| formula | space group | system | functional | remark | result |
|---|---|---|---|---|---|
| BaTa$_{4}$O$_{6}$ (barium tantalum oxide) | P4/mmm | - | HSE | doubtful: it includes the strain energy of another functional's geometry | formation energy from the elements -2.56 eV/atom |
| Y$_{3}$AlO$_{6}$ (yttrium aluminum oxide) | R3 | at 6 GPa | GGA-PBEsol | - | average electron effective mass 0.59 mₑ |
| intermetallic Pt$_{5}$Ag$_{3}$ | Amm2 | (001)-plane biaxial strain: -1% | GGA-PBEsol | - | density of electronic states g(E) within roughly 0.2 eV on either side of the Fermi level 0.785 states/eV per atom; E(ε) − E(0) 3.101 meV per atom; average in-plane stress (tensile positive) -3.208 GPa |
| PtCu3 | Pmm2 | -3% uniaxial strain along [010] | PET-OMat-S (machine-learned potential) | - | mean atomic volume 12.8 Å³/atom |
| intermetallic TaTi$_{6}$ | I4/mmm | - | HISS | - | density of electronic states g(E) within roughly 0.2 eV on either side of the Fermi level 1.122 states/eV per atom |
| intermetallic Zr$_{3}$TiBi$_{4}$ | P3m1 | - | r²SCAN | - | mean atomic volume 26.0 Å³/atom |
| C$_{4}$H$_{12}$F$_{4}$O$_{2}$Se$_{2}$Sn$_{2}$ | P-1 | at 1.5 GPa | r2SCAN+D3(BJ) | - | a 5.467 angstrom; lattice parameter b 7.422 angstrom; lattice constant c 7.626 angstrom; mass density 3.335 g/cm³; mean distance to the closest neighbouring atom 1.408 angstrom; d$_{min}$(O–first shell) 1.715 angstrom |
| Ca$_{2}$GeO$_{4}$ (dicalcium germanate) | I4/mmm | at 16 GPa | r²SCAN | - | average electron effective mass 0.48 mₑ |
| CaIn$_{2}$Te$_{4}$ (calcium indium telluride) | I422 | (001)-plane biaxial strain: -4.5% | revTPSS | - | hole effective mass m$_{h}$* harmonically averaged over directions 0.400 mₑ |
| intermetallic VCuIn$_{2}$ | P4/mmm | - | r²SCAN | - | mean atomic volume 16.9 Å³/atom |
| Co$_{5}$NiTe$_{8}$ (cobalt nickel telluride) | F-43m | - | r²SCAN | - | density of electronic states g(E) within roughly 0.4 eV on either side of the Fermi level 0.602 states/eV per atom |
| NaAg3HfTe4 | P-43m | +0.8% uniaxial strain along [001] | DFT-LDA | - | average electron effective mass 0.41 mₑ |
| ScNbN$_{2}$ (scandium niobium nitride) | P-3m1 | - | r²SCAN | - | mass density 6.270 g/cm³; mean distance to the closest neighbouring atom 2.200 angstrom; a 3.093 angstrom; lattice constant c 21.21 angstrom |
| KBiSe$_{2}$ (potassium bismuth selenide) | P4/mbm | - | r²SCAN | - | mass density 5.635 g/cm³; mean distance to the closest neighbouring atom 3.018 angstrom; a 7.828 angstrom; lattice constant c 3.905 angstrom; average nearest-neighbor distance at the 4-coordinate Bi site 2.874 angstrom |
| intermetallic AlMnPd$_{6}$ | P4/mmm | - | MACE-MPA-0 (machine-learned potential) | - | C$_{44}$ 79.33 GPa; ν$_{H}$ 0.347; longitudinal wave velocity of the polycrystalline aggregate 4.604 km/s; polycrystalline transverse sound velocity 2.226 km/s; Debye temperature (elastic) 300.8 K |
| Ba$_{2}$SrP$_{2}$O$_{8}$ | R-3m | - | mBJ | - | calculated smallest valence-to-conduction band gap at the same k-point 6.772 eV |
| intermetallic CrPd$_{6}$In | P4/mmm | under uniaxial strain of +1.5% in the [100] direction, other dimensions fixed | GGA-PBEsol | - | density of electronic states g(E) within roughly 0.4 eV on either side of the Fermi level 0.925 states/eV per atom; maximum site-projected spin moment 2.809 μ_B; E(ε) − E(0) 2.243 meV per atom; uniaxial stress (tension positive) 3.245 GPa |
| MgPbSnTe3 | P3m1 | - | BEEF-vdW | - | lowest q = 0 optical phonon frequency ν$_{opt}$ (minus sign if imaginary) 35.69 1/cm |
| FeSn$_{2}$ (iron distannide) | Fddd | - | HSE | - | net magnetization 0.85 μB/atom |
| AuPSe$_{2}$ | Pm | - | HSE06+D3(BJ) | - | calculated VBM–CBM gap 0.55 eV |
| GeZr2C2Sn | I-4m2 | - | PET-OMat-S (machine-learned potential) | - | lowest q = 0 optical phonon frequency ν$_{opt}$ (minus sign if imaginary) -39.28 1/cm |
| intermetallic Y$_{2}$Pt$_{4}$ZnGa$_{3}$ | P-4m2 | -3.6% strain applied along the [110] axis | r2SCAN+rVV10 | - | density of electronic states g(E) within roughly 0.2 eV on either side of the Fermi level 0.396 states/eV per atom |
| CaK2Se2 | P-3m1 | - | GGA-PBEsol | doubtful | hole effective mass m$_{h}$* harmonically averaged over directions 2.307 mₑ |
| Li$_{2}$Ta$_{2}$SeO$_{3}$ | P3m1 | - | GGA-PBEsol | - | mass density 9.112 g/cm³; mean distance to the closest neighbouring atom 2.214 angstrom; a 2.988 angstrom; lattice constant c 11.85 angstrom; average nearest-neighbor distance at the 6-coordinate O site 2.189 angstrom |